formula  case  functional  remark  result
reaction IrCp(CO)2* → Ir(CO)2* + (Cp)* on Ir(111) precovered with 1.9 (Cp) per nm²  in-plane cell area 1.61 nm²  r2SCAN+rVV10//rev-vdW-DF2  the same calculation in rev-vdW-DF2 missed its lab check on clean surfaces' barriers; an adsorbate's ring lies on the surface, and has nearly left its metal; the layer has a lower arrangement that the search missed  transition-state energy relative to the adsorbed reactant 0.65 eV
the reaction HCl* → Cl* + H* on Mo(110) precovered with 8.0 Cl per nm²  1.12 nm² cell  optB88-vdW//rev-vdW-DF2  the same calculation in rev-vdW-DF2 missed its lab check on clean surfaces' barriers; an adsorbed state may be short-lived; the layer rearranges into a higher form than its reference, and a lower one may exist; the saddle is mainly another motion than the bond's breaking  transition-state energy relative to the adsorbed reactant 0.40 eV
surface reaction cyclo[CH(SiI₂)CHCHCHCH]* → (Cp)* + SiI₂* over Ni/Si-terminated NiSi(010), axis setting b < a < c  -  r2SCAN+rVV10//rev-vdW-DF2  the same calculation in rev-vdW-DF2 missed its lab check; a bond is so stretched that an adsorbate may be little more than its pieces; the barrier may be far too high, as the path may not begin at the reactant's lowest pose  transition-state energy relative to the adsorbed reactant 1.14 eV
HCO* dissociation to CO* + H* over Si-terminated HfSi(210) (lattice constants b < c < a)  -  optB88-vdW//rev-vdW-DF2  the same calculation in rev-vdW-DF2 missed its lab check  transition-state energy relative to the adsorbed reactant 0.67 eV
cleavage of hydrogen from surface-bound AlH(CH₃), with Al(CH₃) and H both staying adsorbed, on Ni₂Al₃(101̄1) terminated by aluminum  -  RPBE//rev-vdW-DF2  -  transition-state energy relative to the adsorbed reactant 0.27 eV
the reaction AlCpI2* → AlCpI* + I* on Al/Cu-terminated η2-CuAl(001) (axes b < c < a)  -  rev-vdW-DF2  this method missed its lab check; an adsorbate's ring lies on the surface, and has nearly left its metal; the barrier may be too low, as DFT didn't follow the whole path  transition-state energy relative to the adsorbed reactant 0.39 eV
the reaction AlH(CH3)2* → Al(CH3)2* + H* on Al-terminated γ-TiAl(110) precovered with 7.3 I per nm²  1.37 nm² cell  optB88-vdW//rev-vdW-DF2  the same calculation in rev-vdW-DF2 missed its lab check on clean surfaces' barriers; the surface itself rearranges; the layer rearranges into a lower form than its reference; an adsorbed state may be short-lived; the layer has a lower arrangement that the search missed; counts from the reactant's rearranged layer; the search may have missed a lower arrangement of the layer; may include a further rebuilding of the surface; the barrier may be too low, as DFT didn't follow the whole path  transition-state energy relative to the adsorbed reactant 0.39 eV; Ea of the reverse step, with the products adsorbed apart as the reference 1.11 eV
scission of surface-bound Pt(CH₃)₂(CO) into surface-bound Pt(CH₃)₂ and CO on Pt(111)  -  r2SCAN+rVV10//rev-vdW-DF2  the same calculation in rev-vdW-DF2 missed its lab check  transition-state energy relative to the adsorbed reactant 0.19 eV
reaction AlH(N(CH3)2)2* → Al(N(CH3)2)2* + H* on Al/Ru-terminated RuAl(110)  -  r2SCAN+rVV10//rev-vdW-DF2  the same calculation in rev-vdW-DF2 missed its lab check; the slab's lower magnetic state isn't used; the top lies below the separated reactants or products  transition-state energy relative to the adsorbed reactant 0.14 eV; transition-state energy relative to the gas-phase reactant -3.78 eV
*Co(CH₂CHCH₂)(CO)₃ → *Co(CO)₃ + *CH₂CHCH₂ on CoSi(100) (Co/Si-terminated, Si precoverage 14.1 nm⁻²)  in-plane cell area 1.56 nm²  rev-vdW-DF2  this method missed its lab check on clean surfaces' barriers; the surface itself rearranges; the barrier may be far too high, as the path may not begin at the reactant's lowest pose; DFT didn't follow the whole path  transition-state energy relative to the adsorbed reactant 1.19 eV
the reaction HCl* → Cl* + H* on Si-terminated IrSi(011) (axes b < a < c) precovered with 10.2 P per nm²  1.57 nm² cell  RPBE//rev-vdW-DF2  the surface itself rearranges  transition-state energy relative to the adsorbed reactant 0.71 eV; transition-state energy relative to the gas-phase reactant 0.76 eV; ΔEa,app (covered − clean), with gas-phase reference states 0.54 eV
reaction Co(acac)3* → Co(CH3C(O)CHC(CH2)O)(acac)2* + H* on Si-terminated CoSi2(111) precovered with 2.0 acac per nm²  1.49 nm² cell, acac: acetylacetonate  rev-vdW-DF2  this method missed its lab check on clean surfaces' barriers  transition-state energy relative to the adsorbed reactant 1.30 eV; transition-state energy relative to the gas-phase reactant 0.38 eV